Calculated properties

formula, system, functional, remark, result
O-deficient site (V_O) with added N close to the a-Al2O3/a-InGaZnO4 interface, "depth in a-InGaZnO4 = 0.7 Å, relative to interface 2", HISS, one site in one model; shallow levels aren't counted; the passivant doesn't stay bonded at the defect; includes a wider rearrangement of the stack; a more oxidized form may be more stable; its depth differs with its charge, "stable defect charge at EF − EV = 0, with EV that of a-InGaZnO4 5 e"
interstitial Zn near the interface of a-SiO2 on a-InGaZnO4 (interface model 2), "0.7 Å from interface 1 in a-SiO2, bonded to 4 O for q = +2 and to 4 O for q = 0", TASK, one site in one model; shallow levels aren't counted; includes a wider rearrangement of the stack, "stable defect charge at EF − EV = 0, with EV that of a-InGaZnO4 2 e; defect charge state with the Fermi level at the conduction band edge of amorphous InGaZnO4 0.00 e"
Al_Ga defect near the interface between amorphous HfO2 and the amorphous InGaZnO4 beneath it, "depth in a-InGaZnO4 = 2.9 Å, relative to interface 1", TASK, one site in one model; shallow levels aren't counted, "stable defect charge at EF − EV = 0, with EV that of a-InGaZnO4 1 e; defect charge state with the Fermi level at the conduction band edge of amorphous InGaZnO4 0.00 e"